{"compound": "rhombohedral Ge13Si", "space_group": "R3m", "system": "ε_biax = +1.5% in the (10-10) plane", "method": "PBEsol0", "calculated lowest direct band-gap energy E_dir [eV]": 1.112}
{"compound": "monoclinic AlN3Sc2", "space_group": "C2/m", "method": "PBE", "calculated lowest direct band-gap energy E_dir [eV]": 0.963}
{"compound": "trigonal ordered Sc0.5Ga0.5N", "space_group": "P3m1", "system": "in the unit cell of ScAlN2", "method": "GW (G₀W₀@PBE)", "calculated lowest direct band-gap energy E_dir [eV]": 3.314}
{"compound": "monoclinic GeO6SiSn", "space_group": "P2", "method": "PBEsol", "calculated lowest direct band-gap energy E_dir [eV]": 2.899}
{"compound": "hexagonal Ga2InP3", "space_group": "P6_3mc", "method": "r²SCAN", "calculated lowest direct band-gap energy E_dir [eV]": 1.291}
{"compound": "rutile TiO2", "space_group": "P42/mnm", "system": "-3% biaxial strain in the (001) plane", "method": "GFN1-xTB (tight binding)", "calculated lowest direct band-gap energy E_dir [eV]": 1.395, "experiment": "unstrained TiO2 (rutile, P42/mnm): smallest direct gap = 3.2 eV"}
{"compound": "trigonal GaGe2SbSe5", "space_group": "P3m1", "method": "vdW-DF-C09", "remark": "doubtful: the gap is so narrow that the bands may be crossed or inverted", "calculated lowest direct band-gap energy E_dir [eV]": 0.429}
{"compound": "orthorhombic ordered Sc0.875In0.125N", "space_group": "Cmmm", "method": "r²SCAN", "calculated lowest direct band-gap energy E_dir [eV]": 0.640}
{"compound": "tetragonal CdO6Sn3Zn2", "space_group": "P4mm", "method": "HSE06", "calculated lowest direct band-gap energy E_dir [eV]": 1.721}
{"compound": "tetragonal Br3Li6N", "space_group": "I4/m", "system": "-1.5% uniaxial deformation along [100]", "method": "HSE06@PBE", "calculated lowest direct band-gap energy E_dir [eV]": 3.513}
{"compound": "LiBaP", "space_group": "P-6m2", "system": "on the lattice of LiBaAs", "method": "GW (G₀W₀@PBE)", "calculated lowest direct band-gap energy E_dir [eV]": 1.237}
{"compound": "HfSiO4", "space_group": "Fmmm", "method": "LDA", "calculated lowest direct band-gap energy E_dir [eV]": 4.529}